Computed values

| Crystal | Space group | Case | Functional | Remark | Result |
|---|---|---|---|---|---|
| ZrCuSi2 | P4/nmm | r2SCAN structure | LAK | - | (ρ₀λ)_a, constant mean free path 13.2 ×10⁻¹⁶ Ω m²; product of bulk resistivity and electron mean free path for current along c, with constant mean free path 22.6 ×10⁻¹⁶ Ω m²; resistivity × mean free path (constant MFP, based on direction-averaged conductivity) 15.3 ×10⁻¹⁶ Ω m² |
| W(110) (clean surface) | - | reaction Hf(NMe2)4 → C8H23HfN4* + H* (by C-H scission; Hf(NMe2)4 = tetrakis(dimethylamido)hafnium) at a full inhibitor layer of methanesulfonic acid (bound by MeSO3H → CH3SO3* + ½ H2; 6.1 per nm²), less one molecule per cell,, 1.48 nm² supercell, gas pressure 10 Pa | transition-state theory on r2SCAN+rVV10 | not checked against measurements; a lower path may exist; an unconfirmed saddle; its electronic state is in doubt; the inhibitors move aside, over an unknown barrier; with estimated vibrations | Arrhenius activation energy of the reaction from the adsorbed state at 250 °C 1.48 eV; log10 of the attempt frequency for reaction from the adsorbed state in s⁻¹ at 250 °C 8.5; log10 of the rate constant from the adsorbed state in s⁻¹ at 250 °C -5.8 |
| amorphous SiO2 with 4.1 OH per nm² | - | reaction [C11H19O2]* + RuO4 → [C11H19O2]O2RuO2* at a full inhibitor layer of 2,2,6,6-tetramethyl-3,5-heptanedione (enol) (bound by Hthd + OH* → C11H19O2* + H2O; 1.4 per nm²), 1.45 nm² cell | r2SCAN+rVV10 | not checked against measurements; one patch of a glass that a learned potential made; the reference layer relaxed to a lower form; the slab has a lower form | TS energy relative to separated reactants 0.12 eV; surface reaction barrier starting from the adsorbed state 0.62 eV; ΔE, separated reactants → adsorbed products -1.26 eV |
| amorphous In-Ga oxide (In:Ga = 1:5) | - | O atom (bonded to 3 Ga; 3.59 Å from the defect) at interstitial H (charge -1; as H on metal; nearest metals Ga at 1.6 Å, In at 2.5 Å, Ga at 3.0 Å, Ga at 3.2 Å and Ga at 3.5 Å) | HSE06 on r2SCAN geometries | such values missed their lab check; a learned potential made the glass; usually not the lowest form at this charge | ¹⁷O quadrupolar coupling constant C_Q 5.30 MHz |
| amorphous In-Ga-Zn oxide (In:Ga:Zn = 2:1:1) | - | Ga atom (bonded to 5 O; 2.47 Å from the defect) at interstitial H (charge -1; as a hydroxyl; nearest metals Ga at 2.5 Å, Ga at 2.6 Å, In at 2.7 Å, In at 2.7 Å and In at 2.8 Å) | r2SCAN meta-GGA | such values missed their lab check; a learned potential made the glass; metals trap two of the electrons, and in HSE06 such forms are almost never as stable as charge +1; includes a lasting rearrangement of the glass | ⁷¹Ga QCC (C_Q) 19.6 MHz; quadrupolar asymmetry parameter η_Q 0.18 |
| reactant complex (RC) for HfI4 + Si(OH)(OSiH3)3 → Hf(OH)I3 + SiI(OSiH3)3 in the gas phase | - | singlet; second reactant: a molecular model of a lone silanol; surface modeled: silica | ωB97M-V//ωB97X-D3(BJ) | not checked against measurements | ΔH_298 with respect to the isolated reactants -89.6 kJ mol⁻¹ |
| hydroxylated α-Al2O3(0001) (15.3 bridging OH/nm²) | - | Si atom (in Cl5Si2; bonded to 2 Cl and Si, and to 3 O of the surface) of the adsorbed product of the step O-H* + Si2Cl6 → O-Si(SiCl3)Cl2* + HCl (SiCl3 = trichlorosilyl), adsorbed at a surface density of 0.73 × 10¹⁴ per cm² | HSE06 ΔSCF on r2SCAN+rVV10 geometries | its lab check passed, but had no case like this; the product may have lower forms | Si 2p3/2 binding energy (referenced to the vacuum level of the adsorbate-free surface, calibrated to one measured line) 106.44 eV |
| amorphous HfO2 with 6.7 OH per nm² | - | reaction [C2H3O2]* + Hf(OtBu)4 → OtBu* + [C2H3O2]Hf(OtBu)3* (Hf(OtBu)4 = tetrakis(tert-butoxo)hafnium) at a full inhibitor layer of acetic acid (bound by AcOH + OH* → C2H3O2* + H2O; 6.7 per nm²), less one molecule per cell,, 1.19 nm² cell, gas at 10 Pa | transition-state theory on optB88-vdW//r2SCAN+rVV10 | not checked against measurements; crowded by its periodic images; from a constrained structure, not a true saddle; one patch of a glass that a learned potential made; other bonds change too; with estimated vibrations | log10 of the rate constant from the adsorbed state in s⁻¹ at 250 °C -4.7 |
| step with initial state CF* and final state C* + F* on Co (0001) | - | - | RPBE//rev-vdW-DF2 | not checked against measurements | ΔE_rxn (species adsorbed separately) 0.04 eV |
| a-In-Zn-O (cation ratio In:Zn = 1:3) | - | In atom (with a share of the trapped electrons; neighbours O at 2.20, 2.21, 2.32 and 2.32 Å; nearest metal Zn at 2.87 Å; 1.9 Å from the defect) at an O vacancy (charge 0; the missing O was bonded to 1 In and 3 Zn; nearest metals Zn at 1.7 Å, In at 1.9 Å, Zn at 1.9 Å, Zn at 2.2 Å and Zn at 3.0 Å) | LAK ΔSCF on r2SCAN geometries | not checked against measurements; a learned potential made the glass; it may ionize in a larger cell | core-electron binding energy shift ΔCEBE of In 3d from the In mean in the defect-free film -0.50 eV |
| InGaZnO4 in the amorphous phase | - | O atom (bonded to 1 In and 2 Ga; to 1 In, 1 Ga and 1 Zn without the defect; 2.53 Å from the defect) at an O vacancy holding one H (charge -1; as H on metal; the missing O was bonded to 1 In, 2 Ga and 1 Zn; nearest metals Zn at 1.8 Å, Ga at 2.2 Å, Ga at 2.4 Å, In at 2.5 Å and Ga at 2.9 Å) | LAK on r2SCAN geometries | such values missed their lab check; a learned potential made the glass; it may ionize in a larger cell; metals trap two of the electrons, and in HSE06 such forms are almost never as stable as charge +1; includes a lasting rearrangement of the glass | ¹⁷O quadrupolar coupling constant C_Q 3.61 MHz |
| gaseous TaO(OMe)3 | - | name: trimethoxooxotantalum | binary-encounter-Bethe (BEB) theory on Hartree-Fock orbitals with an ωB97M-V threshold | not checked against measurements; Hartree-Fock's electronic state may differ from DFT's | total electron ionization cross section at 12 eV 0.139 Å²; total electron ionization cross section at 15 eV 1.31 Å²; total electron ionization cross section at 20 eV 4.46 Å²; total electron ionization cross section at 30 eV 10.1 Å²; total electron ionization cross section at 50 eV 15.4 Å²; total electron ionization cross section at 70 eV 17.1 Å² |
| bare C54-TiSi2(001) | - | inhibitor layer of bis(dimethylamino)dimethylsilane (bound by SiMe2(NMe2)2 → SiC4H12N* + C2H6N*), 1.57 nm² cell | r2SCAN+rVV10 | this method missed its lab check on layers' densities and losses; the slab has a lower form | reaction energy per molecule for raising the grafting density from 0 to 0.6 nm⁻² -2.14 eV; reaction energy per molecule for raising the grafting density from 0.6 to 1.3 nm⁻² -2.04 eV; reaction energy per molecule for raising the grafting density from 1.3 to 1.9 nm⁻² 0.63 eV |
| reaction Co(iPr-amd)2* → Co(CH3CH(CH3)NC(CH3)NC(CH3)CH3)(iPr-amd)* + H* on Co/Si-terminated CoSi(100) | - | iPr-amd: N,N'-diisopropylacetamidinate | harmonic transition-state theory on optB88-vdW//rev-vdW-DF2 | the same calculation in rev-vdW-DF2 missed its lab check on barriers | log10 of the reverse rate constant in s⁻¹ at 300 °C, per site at unit coverages 10.2; common logarithm of the reaction probability per molecule striking the surface from the gas at 300 °C 0.0 |
| dissociative electron attachment to gas-phase CFBr3 yielding CFBr2⁻ + Br | - | - | r2SCAN-D4//ωB97X-D3(BJ) | not checked against measurements | thermochemical onset at 0 K 0.09 eV |
| SiMe3(NMe2) adsorbed on hydroxylated bixbyite Y2O3(111), with 3.1 bridging OH per nm² | - | coverage 0.52 per nm², intact | ωB97M-V//r2SCAN+rVV10 | not checked against measurements | adsorption energy (negative if bound) -1.01 eV |
| the reaction WBr5* + SiCl3* → WBr4* + SiBrCl3* on Si-terminated tetragonal WSi2(112) | - | - | r2SCAN+rVV10//rev-vdW-DF2 | this method puts whole depositions too far uphill; the surface itself rearranges | ΔE_rxn (species adsorbed separately) 1.29 eV |
| Cu substituting for one Mo atom at a depth of 4.1 Å in Si-terminated Mo3Si(110) | - | - | BEEF-vdW on rescaled rev-vdW-DF2 geometries | the same calculation in rev-vdW-DF2 missed its lab check on pure metals | substitution energy of Cu for Mo relative to bulk Cu and bulk Mo 1.75 eV |
| otherwise clean Ge(001)-2×1, strained by −3.0% in its plane | - | reaction SiH2* → SiH* + H* (decomposition of an adsorbed fragment; the group's H moves to a surface Ge atom that is two bonds from its site) bridging the two atoms of one dimer (Ge and Ge), 2.41 nm² cell | transition-state theory on HSE06-D3(BJ)//r2SCAN+rVV10 | r2SCAN+rVV10 missed its lab check on barriers; the surface rearranged as it relaxed | log10(k/s⁻¹) at 300 °C -0.3; log10(k/s⁻¹) at 400 °C 1.6; log10(k/s⁻¹) at 500 °C 3.1 |
| 4H-carborundum | P6_3mc, no. 186 | migration of the As interstitial, path: the lowest for long-range travel within one plane, charge +1 | r2SCAN meta-GGA | a change of spin could lower the barrier; a rival form or path lies close; not checked against measurements | volume of migration, defined as +∂E_m/∂p -6.1 Å3 |
| one Na atom on free-standing monolayer 1H-MoS2 with a vacancy of one Mo and three of its S neighbours (cut from the upper face) | - | where it lands from above | r2SCAN+rVV10 | - | q_Bader(Na) 0.89 e; Hirshfeld magnetic moment of Na 0.01 Bohr magnetons; total magnetization 1 Bohr magnetons; d_min(Na–S) 2.95 Å; d_min(Na–Mo) 3.25 Å |
| layer of B adatoms on the (111) surface of Cu | - | in-plane cell area 0.9 nm² | r2SCAN+rVV10//rev-vdW-DF2 | - | adlayer formation energy per adsorbate at 1.1/nm², with gaseous BH3 and H2 as reference states 0.76 eV; adlayer formation energy per adsorbate at 23.3/nm², with gaseous BH3 and H2 as reference states -0.81 eV |
| aqueous acid attack by H3O⁺ on cluster-modeled SiCN (Si(CH3)3-NHSiH3) with hydrolytic Si-N bond rupture | - | 3 additional explicit H₂O, etchant at 1 mol L⁻¹, associative reaction path | LC-ωPBE-D3(BJ)/SMD//B3LYP-D4 | this method missed its lab check; the change with temperature is unreliable; ωB97M-V's Si-N barriers are far below those from measured etch rates | log10 of the reaction rate per bond in 1/s from the Eyring equation at 80 °C with 1 M etchant 5.9; log10 of the reaction rate per bond in 1/s from the Eyring equation at 160 °C with 1 M etchant 5.6 |
| SiHOC(CH3)(CHC(CH3)(O))* → SiOC(CH3)(CHC(CH3)(O))* + H* on Mo(321) | - | - | rev-vdW-DF2 | this method missed its lab check | barrier height from the adsorbed reactant to the transition state 0.04 eV |